Crystal & Symmetry & Method & Volume [Å³ per atom] \\
\hline
Cs4CdP2 & R-3m & r²SCAN+rVV10 & 44.2 \\